First-principles data

Task: estimate the r²SCAN result for a (011)-oriented LuSc22MoSe24S24 surface (P1).
Answer: surface energy 0.33 J/m2